compound	case	functional	remark	distance between Mo and its nearest N neighbour [Å]	Mo–N distance (2nd to 4th nearest N atoms) [Å]
indium(III) nitride (InN)	Mo atom occupying an In lattice site (MoIn), charge +3	PBEsol	from a small supercell, whose images affect the defect strongly	1.87	1.89